Simulation summary

crystal  system  method  d(As-Ge) of the new bond, product [Å]  d(H-Ge) of the new bond, product [Å]
otherwise H-passivated Si(001)-2×1 surface  reaction AsH3(g) → AsH2* + H* (dissociative adsorption) at the two atoms of one dimer (bare Ge and bare Ge), slab model with a 2.36 nm² lateral cell  r2SCAN+rVV10  2.44  1.54
clean germanium (001) surface with a 2×1 reconstruction  reaction AsH3(g) → AsH2* + H* (dissociative adsorption) at the two atoms of one dimer (bare Ge and bare Ge), slab model with a 2.56 nm² lateral cell  r2SCAN+rVV10  2.45  1.54